Task: estimate the r²SCAN ΔSCF on r²SCAN+rVV10 geometries result for a surface Ta atom (bonded to 10 Ta, and to 2 C and Mo of the adsorbate; level with the adsorbate-free surface's top heavy atom; one of 2 alike) beside intact adsorbed Mo(CO)6 on pristine Ta(110) (coverage = 0.81/nm2) (remark: its lab check passed, but had no case like this).
Answer: EB(Ta 4f7/2) (EF = 0, calibrated to one experimental line) 22.20 eV, Ta 4f7/2 binding energy shift relative to the substrate peak 0.63 eV, Ta 4f7/2 BE shift from the substrate line (initial-state part only) 0.45 eV and final-state relaxation term in BE(Ta 4f7/2) − BE(substrate Ta 4f7/2) 0.18 eV

Task: estimate the RPBE ΔSCF on r²SCAN+rVV10 geometries result for a surface Ta atom (bonded to 3 N, and to Cl of the adsorbate; level with the adsorbate-free surface's top heavy atom; one of 5 alike) beside reacted HfCl4 (split into Cl2Hf (on Ta) and 2 × Cl (on Ta)) on bare θ-TaN(0001), ending in Ta (coverage = 1.12/nm2) (remark: its lab check passed, but had no case like this; the surface is metastable, as it has a lower form; its calibration, in a metal, may not carry over; other products may be lower).
Answer: EB(Ta 4f7/2) (EF = 0, calibrated to one experimental line) 22.72 eV